Simulation summary

harmonic transition-state theory on rev-vdW-DF2 run on the reaction cyclo[C(C(CH)(CH3))CCHC(CH3)(O)CHCH]* + O* → cyclo[C(C(C)(CH3))CCHC(CH3)(O)CHCH]* + OH* on Ru(10-11) (remark: this method missed its lab check on barriers) finished: log10 of the forward rate constant in s⁻¹ (200 °C, per site at unit coverages) = -3.9, log10 of the forward rate constant in s⁻¹ (300 °C, per site at unit coverages) = -0.8, log10 of the forward rate constant in s⁻¹ (400 °C, per site at unit coverages) = 1.3, log10 of the backward rate constant in s⁻¹ (300 °C, per site at unit coverages) = 2.2